- In4AlP5 (1 0 0) (Imm2), 8.3 Å thick film: GGA-PBE electron affinity 3.95 eV
- GaAl4As5 (Cm), neutral As vacancy (V(As)) (site 2 of 5), calculated in a cell of 30 atoms: GGA-PBE average nearest-neighbor outward relaxation at the defect site -0.253 angstrom, largest displacement of a host atom 0.353 angstrom
- HfZrAl6 (Cmcm): GGA-PBEsol (remark: doubtful: it relaxed to a cell whose proportions differ from the given one's by over 8%) V/N 17.0 A^3/atom
- Bi2Sb2SeTe5 (Cm), 2D sheet, thickness 1 layer: HSE06@PBE ionization potential (IP) 5.29 eV